DFT results

dissociation of adsorbed CH₃CH₂C into adsorbed CH₃CHC and H on Mo(321) by harmonic transition-state theory on optB88-vdW//rev-vdW-DF2 (remark: the same calculation in rev-vdW-DF2 missed its lab check on barriers) → decadic logarithm of the forward rate coefficient in s⁻¹ at 200 °C 11.0, decadic logarithm of the forward rate coefficient in s⁻¹ at 300 °C 11.4, decadic logarithm of the forward rate coefficient in s⁻¹ at 400 °C 11.6, log10 of the reverse reaction rate per site in s⁻¹ at unit coverages and 300 °C 6.3
reaction Ru(dmpd)2* + O* → Ru(CH3C(CH)CHC(CH2)CH3)(dmpd)* + OH* on Ru(10-15), dmpd: 2,4-dimethylpentadienyl by harmonic transition-state theory on optB88-vdW//rev-vdW-DF2 (remark: the same calculation in rev-vdW-DF2 missed its lab check on barriers; a much lower path may exist) → 200 °C forward rate constant per site at unit coverages, log10(k/s⁻¹) -3.5, 300 °C forward rate constant per site at unit coverages, log10(k/s⁻¹) -0.8, 400 °C forward rate constant per site at unit coverages, log10(k/s⁻¹) 1.2, log10 of the reverse reaction rate per site in s⁻¹ at unit coverages and 300 °C -11.4
surface reaction CHCH(CH)O* + O* ⟶ CHCH(C)O* + OH* on the Ir(211) slab by harmonic transition-state theory on rev-vdW-DF2 (remark: this method missed its lab check on barriers) → 200 °C forward rate constant per site at unit coverages, log10(k/s⁻¹) -3.2, 300 °C forward rate constant per site at unit coverages, log10(k/s⁻¹) -0.4, 400 °C forward rate constant per site at unit coverages, log10(k/s⁻¹) 1.6, log10 of the reverse reaction rate per site in s⁻¹ at unit coverages and 300 °C 1.2
reaction Rh(CH₂CHCH₂)* + O* → Rh* + CH₂CHCH₂O* on Rh(111) by harmonic transition-state theory on rev-vdW-DF2 (remark: this method missed its lab check on barriers; the saddle is only one stage's, and another may be higher; DFT didn't follow the whole path) → 200 °C forward rate constant per site at unit coverages, log10(k/s⁻¹) -5.3, 300 °C forward rate constant per site at unit coverages, log10(k/s⁻¹) -2.3, 400 °C forward rate constant per site at unit coverages, log10(k/s⁻¹) -0.2, log10 of the reverse reaction rate per site in s⁻¹ at unit coverages and 300 °C 6.5
dissociation of adsorbed BO into adsorbed B and O on Si-terminated tetragonal WSi₂(112) by harmonic transition-state theory on RPBE//rev-vdW-DF2 (remark: the surface itself rearranges; a lower path, on which other bonds change too, may exist; the barrier may be too low, as DFT didn't follow the whole path) → decadic logarithm of the forward rate coefficient in s⁻¹ at 200 °C -6.5, decadic logarithm of the forward rate coefficient in s⁻¹ at 300 °C -3.1, decadic logarithm of the forward rate coefficient in s⁻¹ at 400 °C -0.7
reaction MoCp2* → Mo(Cp)* + (Cp)* on Si-terminated tetragonal MoSi2(112) by harmonic transition-state theory on RPBE//rev-vdW-DF2 (remark: the saddle is mainly another motion than the bond's breaking) → decadic logarithm of the forward rate coefficient in s⁻¹ at 200 °C 10.8, decadic logarithm of the forward rate coefficient in s⁻¹ at 300 °C 11.2, decadic logarithm of the forward rate coefficient in s⁻¹ at 400 °C 11.5
the reaction CHCHCH* → C2H2* + CH* on Si-terminated MnP-type RhSi(011) (axes b < a < c) by harmonic transition-state theory on RPBE//rev-vdW-DF2 → decadic logarithm of the forward rate coefficient in s⁻¹ at 200 °C -10.9, decadic logarithm of the forward rate coefficient in s⁻¹ at 300 °C -6.7, decadic logarithm of the forward rate coefficient in s⁻¹ at 400 °C -3.8, log10 of the reverse reaction rate per site in s⁻¹ at unit coverages and 300 °C 3.6
CH₂C(ads) → CHC(ads) + H(ads) on Si-terminated NiSi₂(111) by harmonic transition-state theory on rev-vdW-DF2 (remark: this method missed its lab check on barriers) → decadic logarithm of the forward rate coefficient in s⁻¹ at 200 °C -0.1, decadic logarithm of the forward rate coefficient in s⁻¹ at 300 °C 2.4, decadic logarithm of the forward rate coefficient in s⁻¹ at 400 °C 4.2, log10 of the reverse reaction rate per site in s⁻¹ at unit coverages and 300 °C 6.9
AlHBr₂(ads) → AlBr₂(ads) + H(ads) on Al-terminated Al₃Ta(110) by harmonic transition-state theory on optB88-vdW//rev-vdW-DF2 (remark: the same calculation in rev-vdW-DF2 missed its lab check on barriers) → decadic logarithm of the forward rate coefficient in s⁻¹ at 200 °C 6.3, decadic logarithm of the forward rate coefficient in s⁻¹ at 300 °C 7.6, decadic logarithm of the forward rate coefficient in s⁻¹ at 400 °C 8.6, log10 of the reactive sticking coefficient at 300 °C 0.0
elementary step CH₂N* → HCN* + H* at the Al/Ir-terminated (110) surface of IrAl by harmonic transition-state theory on rev-vdW-DF2 (remark: this method missed its lab check on barriers) → decadic logarithm of the forward rate coefficient in s⁻¹ at 200 °C 1.9, decadic logarithm of the forward rate coefficient in s⁻¹ at 300 °C 3.9, decadic logarithm of the forward rate coefficient in s⁻¹ at 400 °C 5.3, log10 of the reverse reaction rate per site in s⁻¹ at unit coverages and 300 °C 4.2
the reaction TiCpCl2* + Al(CH3)2Cl2* → Ti(CH3)CpCl2* + Al(CH3)Cl2* on Al-terminated Al3Ti(110) by harmonic transition-state theory on RPBE//rev-vdW-DF2 (remark: only an estimate, as no saddle converged; further bonds break past the saddle) → 200 °C forward rate constant per site at unit coverages, log10(k/s⁻¹) -11.6, 300 °C forward rate constant per site at unit coverages, log10(k/s⁻¹) -7.5, 400 °C forward rate constant per site at unit coverages, log10(k/s⁻¹) -4.7, log10 of the reverse reaction rate per site in s⁻¹ at unit coverages and 300 °C 0.7
reaction Ti(N(CH3)2)2Cl* → Ti(N(CH3)2)2* + Cl* on Al-terminated γ-TiAl(110) by harmonic transition-state theory on rev-vdW-DF2 (remark: this method missed its lab check on barriers) → decadic logarithm of the forward rate coefficient in s⁻¹ at 200 °C 7.8, decadic logarithm of the forward rate coefficient in s⁻¹ at 300 °C 8.8, decadic logarithm of the forward rate coefficient in s⁻¹ at 400 °C 9.4, log10 of the reverse reaction rate per site in s⁻¹ at unit coverages and 300 °C 11.9
reaction H2* → 2 H* on Si-terminated C54-TiSi2(111) by harmonic transition-state theory on RPBE//rev-vdW-DF2 (remark: DFT didn't follow the whole path) → decadic logarithm of the forward rate coefficient in s⁻¹ at 200 °C 5.9, decadic logarithm of the forward rate coefficient in s⁻¹ at 300 °C 6.4, decadic logarithm of the forward rate coefficient in s⁻¹ at 400 °C 6.8, log10 of the reverse reaction rate per site in s⁻¹ at unit coverages and 300 °C 7.8, log10 of the reactive sticking coefficient at 300 °C -5.4
elementary step TaF₂(ads) + H(ads) → TaF(ads) + HF(ads) on the Si-terminated (10-12) surface of TaSi₂ by harmonic transition-state theory on optB88-vdW//rev-vdW-DF2 (remark: the same calculation in rev-vdW-DF2 missed its lab check on barriers; the saddle is only one stage's, and another may be higher; DFT didn't follow the whole path) → 200 °C forward rate constant per site at unit coverages, log10(k/s⁻¹) -3.0, 300 °C forward rate constant per site at unit coverages, log10(k/s⁻¹) -0.2, 400 °C forward rate constant per site at unit coverages, log10(k/s⁻¹) 1.8, log10 of the reverse reaction rate per site in s⁻¹ at unit coverages and 300 °C 9.8
the reaction Mo(NH2)(CO)4* → Mo(NH2)(CO)3* + CO* on Mo/N-terminated β-Mo2N(001) by harmonic transition-state theory on RPBE//rev-vdW-DF2 → decadic logarithm of the forward rate coefficient in s⁻¹ at 200 °C 13.0, decadic logarithm of the forward rate coefficient in s⁻¹ at 300 °C 13.1, decadic logarithm of the forward rate coefficient in s⁻¹ at 400 °C 13.1, log10 of the reverse reaction rate per site in s⁻¹ at unit coverages and 300 °C 12.3